| Formula | Symmetry | System | Functional | Result |
|---|---|---|---|---|
| sodium calcium iridium oxide (NaCa₃IrO₆) | R3̄c, no. 167 | - | HSE06 | calculated least direct gap 1.41 eV |
| strontium calcium nitride (SrCa₂N₂) | Pbcn, no. 60 | (211)-oriented surface | r²SCAN+U | surface energy 0.85 J/m2 |